HSE predicts that a complex of a hydrogen interstitial defect and nitrogen at a substitutional site in cubic diamond (C) (ground-state configuration in each charge state) has a relaxation volume of the defect with charge 0 of 4.6 Å3, a biaxial strain coefficient of the formation energy, (001) plane, tensile strain positive, charge state q = 0 of -236 meV/%, a rate of change of the formation energy with uniaxial-stress tensile strain along [110], q = 0, lowest value over orientations of -259 meV/% and a highest slope of formation energy vs. tensile strain among defect orientations, uniaxial stress along [110], charge 0 of 25 meV/%. RPBE gives N at the (11-23)[1-100] symmetric tilt grain boundary in hcp Ru (one solute atom per 0.83 nm²) (remark: only its sign in r2SCAN was checked against measurements) a change in Griffith work of interfacial separation per solute atom (Rice-Wang, negative if embrittling), solute at the energetically preferred site on either fracture surface of -1.44 eV. rev-vdW-DF2//r2SCAN+rVV10 predicts that the reaction H(g) + Cl* → HCl(g) (abstraction by a radical) at a surface Si atom on Cl-covered Si0.75Ge0.25(001)-2×1, strained to the lattice of Si (−1.0%) (2.36 nm² cell) (remark: r2SCAN+rVV10 missed its lab check on barriers; one random arrangement of the alloy) has an E<sub>a</sub> from the adsorbed state of 0.14 eV, an apparent barrier referenced to separated reactants of 0.07 eV, a backward barrier from the adsorbed products of 0.86 eV and an overall energy barrier including desorption (largest rise from any state to a later one) of 0.28 eV. r2SCAN+rVV10 gives one CO2 molecule in a-SiO<sub>2</sub> (one amorphous cell, at its Si9O9 ring bottleneck, nearest atom 2.19 Å from the center in the gas-free matrix, minimum penetrant–matrix distance C–O 2.53 Å) (remark: not checked against measurements; a learned potential made the glass) a permeation barrier (highest point on the lowest-barrier path through the glass, relative to the free gas) of 0.65 eV, an activation energy for diffusion, from the most stable site to the top of the easiest path through the glass of 1.23 eV and a change in the permeation barrier due to zero-point motion of 0.04 eV. r2SCAN ΔSCF on r2SCAN+rVV10 geometries gives a surface Hf atom (bonded to 6 O, and to N of the adsorbate; 1.8 Å below the adsorbate-free surface's top heavy atom; one of 2 alike) beside the adsorbed product of the step O-Hf(NMe2)3* + H2O → O-Hf(NMe2)2(OH)* + HNMe2 (earlier: Hf(NMe2)4 binds at O-H and loses NMe2 as HNMe2) on hydroxylated monoclinic HfO2(-111), with 2.3 terminal OH and 2.3 bridging OH per nm² (coverage 0.76 per nm²) (remark: its lab check passed, but had no case like this; the product may have lower forms; less sure for a transition metal in a compound) a binding energy offset of the hafnium 4f7/2 photoemission peak from the substrate's own peak of 0.01 eV, an initial-state contribution to the substrate-referenced hafnium 4f7/2 binding-energy shift of 0.02 eV and a final-state (screening) contribution to the Hf 4f7/2 binding energy shift from the substrate line of -0.01 eV. r2SCAN+rVV10 predicts that Cu/Cu(111), single adatom at an A-type step (remark: this method missed its lab check on metal adatoms) has an adatom binding energy at the foot of the step, relative to the free atom (negative if bound) of -3.845 eV. HSE06 on r2SCAN geometries gives a Zn atom (bonded to 4 O; 3.76 Å from the defect) at interstitial H (charge +1; as a hydroxyl; nearest metals Ga at 2.2 Å, Zn at 2.3 Å, Zn at 2.4 Å, In at 3.1 Å and Ga at 3.1 Å) in amorphous InGaZnO4 of low density (4.75 g/cm³) (remark: such values missed their lab check; a learned potential made the glass; includes a lasting rearrangement of the glass) a zinc-67 quadrupolar coupling C_Q of 43.2 MHz. ωB97M-V//ωB97X-D3(BJ) gives the gas-phase dissociation WSF2⁻ → WSF⁻ + F (remark: not checked against measurements; a ground state's spin is unsure) a D(0 K) of 5.69 eV.